{"compound": "hydroxylated monoclinic HfO₂(1̄11) with 2.3 terminal and 2.3 bridging OH/nm²", "system": "reaction O-ZnEt* + H2O → O-Zn(OH)* + C2H6 (co-reactant's ligand exchange; following O-H* + ZnEt2 → O-ZnEt* + C2H6; the grafted Zn is bonded to one O and one OH of the surface), slab model with a 1.31 nm² lateral cell", "method": "RPBE//r2SCAN+rVV10", "remark": "r2SCAN+rVV10 missed its lab check on barriers; a higher saddle may lie on the way", "activation barrier (from the adsorbed state) [eV]": 0.88, "transition-state energy (relative to the separated reactants) [eV]": 0.19, "reverse barrier (from the adsorbed products) [eV]": 1.12}